DFT results

According to r²SCAN+rVV10, V_Cl⁰ in Pb4(CO3)Cl6·H2O (space group P21/m, #11) (site 2e at 0.76 0.25 0.1, Cl-rich) has a unrelaxed formation energy of 3.73 eV and a change of net moment of 1 μB.
At the r2SCAN level, a neutral Si vacancy in Cu2ZnSiS4 (space group Pmn21) (Si-rich) shows a unrelaxed formation energy of 4.91 eV.
According to r²SCAN+rVV10, a neutral S vacancy in GeSeS (space group P21/c) (S-rich) has a unrelaxed formation energy of 2.28 eV and a change of net moment of 0.0 μB.
According to r2SCAN, a neutral Sr vacancy in Sr13Al6Si8O (space group C2/m) (site 2a at 0 0 0, Sr-rich) has a unrelaxed formation energy of 3.99 eV.
According to r2SCAN, V_Ag⁰ in AgBaSeF (space group P4/nmm, #129) (Ag-rich) has a unrelaxed formation energy of 1.02 eV.
At the r2SCAN level, V_Na⁰ in BiAg2Na4P (space group Amm2, #38) (site 4d at 0 0.17 0, Na-rich) shows a unrelaxed formation energy of 1.82 eV.
According to r2SCAN, a neutral O vacancy in Lu2WO6 (space group P2/c) (site 4g at 0.35 0.03 0.07, O-rich) has a unrelaxed formation energy of 5.91 eV and a change of net moment of 0.0 μB.
According to r2SCAN, V_F⁰ in yttrium oxyfluoride (space group P21/c, #14) (F-rich) has a unrelaxed formation energy of 6.88 eV and a change of net moment of 1 μB.